First-principles data

Calculations on the reaction [C2H5O]* + RuCp2 → C5H5* + [C2H5O]Ru(C5H5) (RuCp2 = bis(cyclopentadienyl)ruthenium) at a full inhibitor layer of ethanol (bound by EtOH → C2H5O* + ½ H2; 5.7 per nm²) on Ru (0001), bare (1.57 nm² surface unit cell) with rev-vdW-DF2//r2SCAN+rVV10 (remark: not checked against measurements; a lower path may exist; from a constrained structure, not a true saddle) yield a transition-state energy (relative to the separated reactants) of 3.24 eV.